Computed values

| formula | case | functional | remark | drop in κ$_{lat}$ at T = 300 K [%] | thermal resistivity increment ΔW (300 K) [m K/kW] |
|---|---|---|---|---|---|
| c-boron nitride | silicon substituting for boron (SiB), charge state +1, free-carrier scattering neglected, defect concentration 1 × 10²⁰ cm⁻³ | HSE06 (partly with r²SCAN force constants) + T-matrix and Boltzmann transport | the same calculation in r2SCAN missed its lab check on dopants that give free carriers; the defect's scattering is probably a little low | 39 | 0.71 |
| zinc blende aluminum antimonide | boron substituting for aluminum (BAl), defect conc. 1E20/cm³, charge 0 | r²SCAN + T-matrix and Boltzmann transport | this method missed its lab check | 44 | 13 |